Computed values

At the r2SCAN+U and HSE06 level, Cu2CoB2O6 [P21/c] shows a highest polar longitudinal frequency of 1564 cm-1. At the r2SCAN and r2SCAN+rVV10 level, ordered Ga₀.₅Al₀.₅Sb [R3m] shows a highest polar longitudinal frequency of 332 cm-1. According to r2SCAN+rVV10 and HSE06, Cl₃Np [P6₃/m] has a highest polar longitudinal frequency of 238 cm-1. At the r2SCAN and r2SCAN+rVV10 level, MoSTe [R3m] shows a highest polar longitudinal frequency of 417 cm-1. According to r2SCAN+rVV10 and HSE06, Cu₄Ge₃O₁₂Si [Pmm2] has a highest polar longitudinal frequency of 1054 cm-1. According to DFT (r2SCAN), AgO₃S [P2₁/c] has a highest polar longitudinal frequency of 1270 cm-1. At the r2SCAN+U and HSE06 level, CoF₉Ga₂ [C2/m] shows a highest polar longitudinal frequency of 707 cm-1. According to DFT (r2SCAN), As₂MgO₈Sn [C2/m] has a highest polar longitudinal frequency of 1004 cm-1. At the r2SCAN+U and HSE06 level, LiMnO₅P [P-1] shows a highest polar longitudinal frequency of 1177 cm-1. According to r2SCAN and HSE06, GdO₃Sc [R-3] has a highest polar longitudinal frequency of 673 cm-1. According to DFT (r2SCAN), AlGaSe₄Zn [I-4] has a highest polar longitudinal frequency of 386 cm-1. At the DFT (r2SCAN) level, AsLaS₃ [Pna2₁] shows a highest polar longitudinal frequency of 367 cm-1.